DFT results

PBEsol predicts that FeRu3Ga12 (Amm2, #38) (remark: doubtful: the gap is so narrow that the bands may be inverted) has a m_e* of 0.76 m_e.

PBEsol gives Hf2SiN (P6_3/mmc, #194) a lowest zone-center optical phonon frequency (negative if imaginary) of 68.62 cm^-1.

HISS gives Sr2CaAg (P4mm) a calculated band gap of 0.00 eV.

r2SCAN+D3(BJ) predicts that SrLi6F8 (R-3) has a hole effective mass m_h* harmonically averaged over directions of 4.455 m_e.

OFR2 gives WCrB2 (Amm2, #38) a volume per atom of 9.3 Å³ per atom.

r2SCAN gives ZnTl2Se4 (I-42m, #121) a lowest zone-center optical phonon frequency (negative if imaginary) of 44.02 cm^-1, an average κ_L at room temperature of 3.033 W/m·K, a κ_L perpendicular to c at room temperature of 3.050 W/m·K, a κ_L,c(300 K) of 2.998 W/m·K and a κ_l,avg (300 K, no isotope scattering) of 3.057 W/m·K.

PBEsol gives Lu3Zr (Pm-3m) (on the lattice of Sc3Zr) an electrical resistivity at 300 K of 39.6 μΩ-cm.

Stillinger-Weber (force field) predicts that Cd3Hg3Se5Te (P3m1, #156) ((10-10) biaxial strain, ε = -1%) has a volume per atom of 28.5 Å³ per atom.

HSE06 predicts that Ni2SnGe3 (Pn-3m, #224) has a formation enthalpy of -0.12 eV atom⁻¹.

r2SCAN+D3(BJ) predicts that GeS2 (P6_3mc, #186) (lattice fixed to that of TiS2) has a lowest zone-center optical phonon frequency (negative if imaginary) of 32.88 cm^-1.

r2SCAN predicts that CdSnO2 (I-42d, #122) (remark: without LO-TO splitting) has a highest phonon wavenumber at q = 0 (without LO–TO splitting) of 430 cm^-1.

mBEEF predicts that Ti3AlB (Pm-3m) has a DOS within ~0.2 eV of E_F of 0.560 states/eV per atom.